{"formula": "hcp Y", "measured": "C66 = 24.7 GPa (hcp, 300 K)", "xc": "rev-vdW-DF2", "C66 [GPa]": 25.8}